Computed values

Ag3Ni2In in P-6m2, +2% biaxial strain in the (0001) plane, other dimensions held by r2SCAN meta-GGA (remark: doubtful) -> strain energy per atom 8.797 meV/atom
ceria (CeO2) in #225, +2% strain applied along the [110] axis by PBE+D3(BJ) -> strain energy per atom 2.489 meV/atom, uniaxial normal stress (compression negative) 2.901 GPa
potassium titanium sulfide (KTiS2) in #166, +3% biaxial (11-20) strain at constant perpendicular cell length by MACE-MPA-0 (machine-learned potential) -> strain energy per atom 13.95 meV/atom, average in-plane stress (tensile positive) 3.274 GPa
gallium-I, -1% strain applied along the [010] axis by PET-OMat-S (machine-learned potential) -> strain energy per atom 0.499 meV/atom, uniaxial normal stress (compression negative) -0.760 GPa
rubidium thallium bismuth oxide (RbTlBi2O4) in #5, under uniaxial strain of +2% in the [100] direction, other dimensions fixed by MACE-MPA-0 (machine-learned potential) -> strain energy per atom 1.499 meV/atom, uniaxial normal stress (compression negative) 0.605 GPa
Co2Ni2SiGe in Pm, -0.75% uniaxial strain along [001] by PET-OMat-S (machine-learned potential) -> strain energy per atom 0.423 meV/atom, uniaxial normal stress (compression negative) -1.610 GPa
rock-salt titanium nitride in #225, -3.6% strain applied along the [111] axis by SevenNet-0 (machine-learned potential) -> strain energy per atom 10.11 meV/atom, uniaxial normal stress (compression negative) -9.346 GPa
rock-salt tantalum carbide, -0.75% strain applied along the [111] axis by PET-OMAD-S (machine-learned potential) -> strain energy per atom 0.618 meV/atom, uniaxial normal stress (compression negative) -2.270 GPa
strontium zirconate in #74, +1.2% shear, axes [010] and [001] by PET-OMat-S (machine-learned potential) -> strain energy per atom 0.484 meV/atom, shear stress 0.918 GPa
cobalt tungsten molybdenum oxide (Co2WMoO8) in #3, -2.4% strain applied along the [100] axis by PET-OMat-S (machine-learned potential) -> strain energy per atom 2.828 meV/atom, uniaxial normal stress (compression negative) -3.332 GPa
GeSe, sheet, -1% biaxial strain in its plane by PBE+D3 -> strain energy per atom 1.572 meV/atom, mean normal membrane stress (tension positive) -0.437 N/m
Si3Ge2Sn in #156, +1% biaxial (0001) strain at constant perpendicular cell length by PET-MAD-S 1.6 (machine-learned potential) -> strain energy per atom 2.378 meV/atom, average in-plane stress (tensile positive) 1.599 GPa
magnesium cadmium telluride (MgCd4Te5) in #44, +2.4% equibiaxial strain in (010) by MACE-MPA-0 (machine-learned potential) -> strain energy per atom 7.429 meV/atom, average in-plane stress (tensile positive) 1.367 GPa
Ru7Pt3 intermetallic in #38, -1.2% strain applied along the [001] axis by PET-MAD-S 1.6 (machine-learned potential) -> strain energy per atom 2.393 meV/atom, uniaxial normal stress (compression negative) -4.444 GPa
zirconium titanate in #13, +2.4% equibiaxial strain in (001) by PET-OMat-S (machine-learned potential) -> strain energy per atom 11.41 meV/atom, average in-plane stress (tensile positive) 5.830 GPa
Al2NP in R3m, +1.5% biaxial strain in the (0001) plane by revPBE -> strain energy per atom 4.704 meV/atom, average in-plane stress (tensile positive) 3.144 GPa